First-principles data

DFT-PBEsol predicts that Sc on Au's site at the 1/2⟨110⟩ 60° dislocation in Au (Fm-3m, cubic) (slip vector 1/2⟨110⟩ on (111), line sense along ⟨110⟩, one defect per 8.7 Å of dislocation length) has a distance from Sc to its nearest atom (at the core) of 2.82 Å, a Löwdin charge of Sc (at the core) of 0.21 e, a distance of its best site from the core's centre of 2.9 Å and an excess Voronoi volume of its best site in the clean core of 3.0 %.